| formula | space group | system | method | result |
|---|---|---|---|---|
| AgTaCl₆ | R3̄ | - | PET-OMAD-S (machine-learned potential) | lowest zone-centre optic mode frequency (negative when imaginary) 46.67 cm-1 |
| SbNO | Cc | - | PBEsol | lowest zone-centre optic mode frequency (negative when imaginary) 128.9 cm-1; mean high-frequency relative permittivity 4.372; polarization-averaged long-wavelength refractive index 2.091 |
| Sr₂CoO₂Cl₂ | I4/mmm | - | BLYP | lowest zone-centre optic mode frequency (negative when imaginary) 33.21 cm-1 |
| BaAgAl | P4/nmm | - | PET-OMat-S (machine-learned potential) | lowest zone-centre optic mode frequency (negative when imaginary) 26.74 cm-1 |
| C49 TiSi₂ | - | +4.5% uniaxial strain along [001] | PET-OMat-S (machine-learned potential) | lowest zone-centre optic mode frequency (negative when imaginary) 175.6 cm-1 |
| Li2AlGaI8 | C2 | +0.75% uniaxial strain along [001] | PBEsol | lowest zone-centre optic mode frequency (negative when imaginary) 21.45 cm-1; mean high-frequency relative permittivity 3.782; polarization-averaged long-wavelength refractive index 1.945 |
| CoAl2Si | P63/mmc | - | PBEsol | lowest zone-centre optic mode frequency (negative when imaginary) -133.8 cm-1 |
| Sn2SiGe5 | Cm | +3% biaxial strain in the (001) plane | PET-MAD-S 1.6 (machine-learned potential) | lowest zone-centre optic mode frequency (negative when imaginary) 57.15 cm-1 |
| omega-Ti | - | -2.4% uniaxial strain along [1-100] | r2SCAN | lowest zone-centre optic mode frequency (negative when imaginary) 149.7 cm-1 |
| KCuO | Cmcm | - | r2SCAN | lowest zone-centre optic mode frequency (negative when imaginary) 45.53 cm-1; mean high-frequency relative permittivity 3.632; polarization-averaged long-wavelength refractive index 1.906 |
| Cu₄SiP | R3̄m | - | PBEsol | lowest zone-centre optic mode frequency (negative when imaginary) 79.52 cm-1; phonon contribution to the basal-plane electrical resistivity at 300 K 6.489 μΩ cm; phonon-limited electrical resistivity ρc at 300 K 7.510 μΩ cm; electron-phonon coupling strength λ 0.331; electronic mean free path at T = 300 K 11.76 nm |
| CuSc₃N₂S₂ | P4̄m2 | - | MACE-MPA-0 (machine-learned potential) | lowest zone-centre optic mode frequency (negative when imaginary) 48.63 cm-1 |